[r²SCAN] low-density non-crystalline InGaZnO4 (mass density 5.53 g/cm³), O atom (bonded to 1 In, 1 Ga and 1 Zn; 2.83 Å from the defect) at an O vacancy (charge +2; the missing O was bonded to 2 In, 1 Ga and 1 Zn; nearest metals Zn at 2.2 Å, In at 2.5 Å, In at 2.6 Å, Ga at 3.0 Å and Ga at 3.3 Å) (remark: such values missed their lab check; a learned potential made the glass; includes a lasting rearrangement of the glass): quadrupole coupling C_Q of ¹⁷O = 5.45 MHz, field-gradient asymmetry η = 0.76
[r²SCAN] amorphous In-Zn oxide (In:Zn = 1:3), Zn atom (bonded to 4 O; 3.59 Å from the defect) at an O vacancy holding one H (charge -1; as H on metal; the missing O was bonded to 1 In and 3 Zn; nearest metals Zn at 1.5 Å, Zn at 1.8 Å, In at 2.0 Å, Zn at 2.5 Å and Zn at 3.1 Å) (remark: not checked against measurements; a learned potential made the glass; it may ionize in a larger cell; metals trap two of the electrons, and in HSE06 such forms are almost never as stable as charge +1; without the cell's charged background, about 0.2 eV higher per unit of positive charge; with the core hole its sign may differ): initial-state Zn 1s binding-energy shift (relative to its element's mean in the defect-free film) = -0.03 eV, initial-state Zn 1s binding-energy shift (relative to the same atom without the defect) = -0.04 eV